* Cu9In2Ge in P4/mmm, -1% biaxial strain in the (110) plane: DFT (PBEsol) density of states N(E) averaged over approximately E<sub>F</sub> ± 0.4 eV 0.303 states/eV per atom, total energy per atom referenced to zero strain 2.179 meV/atom, mean biaxial stress (tension positive) -2.430 GPa
* CuIn<sub>4</sub>MnSe<sub>8</sub> in R3m, rhombohedral: r2SCAN meta-GGA density of states N(E) averaged over approximately E<sub>F</sub> ± 0.4 eV 0.190 states/eV per atom, degree of spin polarisation around E<sub>F</sub> 75.90 %, highest spin magnetic moment among all atomic sites 4.206 μB
* In7PN4Sb2 in R3m: HSE06 hybrid DFT density of states N(E) averaged over approximately E<sub>F</sub> ± 0.4 eV 0.214 states/eV per atom
* V<sub>3</sub>Pd<sub>7</sub> in C2/m, monoclinic, no spin: DFT-LDA density of states N(E) averaged over approximately E<sub>F</sub> ± 0.4 eV 1.179 states/eV per atom
* LuPd<sub>3</sub>Au in P-1, triclinic: r2SCAN+D3(BJ) density of states N(E) averaged over approximately E<sub>F</sub> ± 0.4 eV 0.493 states/eV per atom
* MnO<sub>4</sub> in P2/m, monoclinic, spins alternating (100) planes: DFT-LDA density of states N(E) averaged over approximately E<sub>F</sub> ± 0.4 eV 0.683 states/eV per atom, highest spin magnetic moment among all atomic sites 0.849 μB
* La<sub>3</sub>Pt<sub>3</sub>Bi<sub>4</sub> in I-43d, cubic: r2SCAN meta-GGA density of states N(E) averaged over approximately E<sub>F</sub> ± 0.4 eV 0.774 states/eV per atom
* HfNb<sub>2</sub>Pd<sub>15</sub>Si<sub>3</sub> in Cmmm, orthorhombic, +1.6% uniaxial strain along [010]: BEEF-vdW density of states N(E) averaged over approximately E<sub>F</sub> ± 0.4 eV 0.659 states/eV per atom
* Au<sub>3</sub>Ge in I4/mcm, tetragonal, at 9 GPa: WC density of states N(E) averaged over approximately E<sub>F</sub> ± 0.4 eV 0.358 states/eV per atom
* Fe<sub>6</sub>Cu<sub>3</sub>PdNi<sub>2</sub> in P4/mmm, tetragonal: HSE12s density of states N(E) averaged over approximately E<sub>F</sub> ± 0.4 eV 0.379 states/eV per atom, degree of spin polarisation around E<sub>F</sub> -45.24 %, highest spin magnetic moment among all atomic sites 3.412 μB
* NiSiP<sub>2</sub> in P-4m2, tetragonal, C222 order: DFT (PBEsol) density of states N(E) averaged over approximately E<sub>F</sub> ± 0.4 eV 0.397 states/eV per atom, ΔE relative to the P-4m2 configuration -0.016 meV/atom
* Ti<sub>2</sub>V<sub>6</sub>SiGe<sub>3</sub> in C2, monoclinic: r2SCAN meta-GGA density of states N(E) averaged over approximately E<sub>F</sub> ± 0.4 eV 0.817 states/eV per atom
* dhcp Co, no spin: r2SCAN meta-GGA density of states N(E) averaged over approximately E<sub>F</sub> ± 0.4 eV 2.130 states/eV per atom
* ordered Mg<sub>3</sub>Si<sub>0.5</sub>Ge<sub>1.5</sub> in Imma, orthorhombic: r2SCAN meta-GGA density of states N(E) averaged over approximately E<sub>F</sub> ± 0.4 eV 0.274 states/eV per atom, ΔE relative to the Amm2 configuration 0.343 meV/atom
* Ni<sub>3</sub>Ag<sub>6</sub>Sn<sub>2</sub>Bi in P3m1, trigonal: r2SCAN+rVV10 density of states N(E) averaged over approximately E<sub>F</sub> ± 0.4 eV 0.400 states/eV per atom
* NbWCo10 in P312, at 4.5 GPa: DFT (PBEsol) density of states N(E) averaged over approximately E<sub>F</sub> ± 0.4 eV 1.354 states/eV per atom, degree of spin polarisation around E<sub>F</sub> -23.53 %, highest spin magnetic moment among all atomic sites 0.997 μB
* AuCu<sub>2</sub>GeTe<sub>4</sub> in Aem2, orthorhombic: DFT-LDA density of states N(E) averaged over approximately E<sub>F</sub> ± 0.4 eV 0.425 states/eV per atom
* Co6NiTa2V2 in P3m1, -1.5% biaxial strain in the (0001) plane: HSEsol density of states N(E) averaged over approximately E<sub>F</sub> ± 0.4 eV 0.396 states/eV per atom
* Zr<sub>3</sub>PtNiAgAl<sub>3</sub> in P-6, hexagonal: DFT-LDA density of states N(E) averaged over approximately E<sub>F</sub> ± 0.4 eV 0.615 states/eV per atom
* Mg<sub>5</sub>Ag<sub>6</sub>Al in Immm, orthorhombic, on the lattice of Mg5Ag6In: HSE06 hybrid DFT density of states N(E) averaged over approximately E<sub>F</sub> ± 0.4 eV 0.242 states/eV per atom
* Hf<sub>4</sub>AlC<sub>3</sub> in P6<sub>3</sub>/mmc, hexagonal, +1% biaxial strain in the (11-20) plane, other dimensions held: r2SCAN meta-GGA density of states N(E) averaged over approximately E<sub>F</sub> ± 0.4 eV 0.211 states/eV per atom, total energy per atom referenced to zero strain 3.926 meV/atom, mean biaxial stress (tension positive) 4.247 GPa
* Ag3AuIn8 in Ibam: BEEF-vdW density of states N(E) averaged over approximately E<sub>F</sub> ± 0.4 eV 0.367 states/eV per atom
* W<sub>3</sub>VS<sub>6</sub>Te<sub>2</sub> in Imm2, orthorhombic: HSE06+D3(BJ) density of states N(E) averaged over approximately E<sub>F</sub> ± 0.4 eV 0.193 states/eV per atom
* Pd<sub>6</sub>AlSb in Cmmm, orthorhombic: HSE06 hybrid DFT density of states N(E) averaged over approximately E<sub>F</sub> ± 0.4 eV 0.250 states/eV per atom
* CrS2 in Fd-3m: rev-vdW-DF2 density of states N(E) averaged over approximately E<sub>F</sub> ± 0.4 eV 0.705 states/eV per atom, degree of spin polarisation around E<sub>F</sub> 79.20 %, highest spin magnetic moment among all atomic sites 2.266 μB, relative energy (octahedral 1T polymorph taken as zero) 27.62 meV/atom
* NbMn<sub>2</sub>Ga in Fm-3m, cubic, spins ferromagnetic: AM05 density of states N(E) averaged over approximately E<sub>F</sub> ± 0.4 eV 0.791 states/eV per atom, degree of spin polarisation around E<sub>F</sub> -71.27 %, highest spin magnetic moment among all atomic sites 1.149 μB
* TlSe-type In<sub>0.5</sub>Ga<sub>0.5</sub>Se, started as I4cm: DFT-LDA density of states N(E) averaged over approximately E<sub>F</sub> ± 0.4 eV 0.159 states/eV per atom
* Ir<sub>3</sub>Co in C2/m, monoclinic, spins parallel: vdW-DF2 density of states N(E) averaged over approximately E<sub>F</sub> ± 0.4 eV 1.365 states/eV per atom, degree of spin polarisation around E<sub>F</sub> -8.70 %, highest spin magnetic moment among all atomic sites 1.427 μB
* MgZrGa6 in C2/m, P4/mmm order: DFT (PBEsol) density of states N(E) averaged over approximately E<sub>F</sub> ± 0.4 eV 0.393 states/eV per atom
* Ta<sub>2</sub>Sn<sub>2</sub>S<sub>7</sub>Se in P3m1, trigonal: TM density of states N(E) averaged over approximately E<sub>F</sub> ± 0.4 eV 0.310 states/eV per atom
* URuGa<sub>5</sub> in P4/mmm, tetragonal, +2.4% uniaxial strain along [001], other dimensions held: DFT (PBEsol) density of states N(E) averaged over approximately E<sub>F</sub> ± 0.4 eV 0.871 states/eV per atom, highest spin magnetic moment among all atomic sites 1.742 μB, total energy per atom referenced to zero strain 5.564 meV/atom, tension-positive uniaxial stress 4.094 GPa
* CrCo<sub>2</sub>Ni<sub>9</sub> in P4/mmm, tetragonal: HSE06 hybrid DFT density of states N(E) averaged over approximately E<sub>F</sub> ± 0.4 eV 0.351 states/eV per atom, degree of spin polarisation around E<sub>F</sub> -11.69 %, highest spin magnetic moment among all atomic sites 3.116 μB